Sr3Cu2Mg2P4 (strontium copper magnesium phosphide) (space group P-3m1, No. 164) was studied in HSE06, where its formation enthalpy equals -1.00 eV atom⁻¹.
antiperovskite K3OI was studied in r²SCAN, where its formation enthalpy equals -1.46 eV atom⁻¹.
Within r²SCAN+D3(BJ), Hf2SnS6 (hafnium tin sulfide) (space group C2/m, No. 12) is found to have a formation enthalpy of -1.43 eV atom⁻¹.
Within PET-OMAD-S (machine-learned potential), ordered Mg0.5Hg0.5S (space group P-4m2, No. 115) is found to have a formation enthalpy of -0.80 eV atom⁻¹.